Calculated properties

Crystal; Space group; Functional; Quadrupole coupling size (Ir) [MHz]; Highest NQR line (Ir) [MHz]
GaIrPdSc; I4̄m2, tetragonal; r2SCAN; 145; 72.5